First-principles data

At the SevenNet-l3i5 (machine-learned potential) level, TiZrSrBaO6 (Pmm2) shows a bulk modulus of 130 GPa. According to optB86b-vdW, ZnIrLi2 (F-43m) has a volume of 13.3 Å³ per atom. At the LDA level, ZnMnTe2 (R3m) (remark: not the ground state; doubtful) shows a density of states within about 0.2 eV of the Fermi level of 0.471 states/eV per atom and an energy relative to the Pnnm structure of -4.70 meV/atom. According to SevenNet-l3i5 (machine-learned potential), Al6NiCoRu (P3m1) (remark: without LO-TO splitting) has a highest zone-center phonon frequency of 329 cm⁻¹.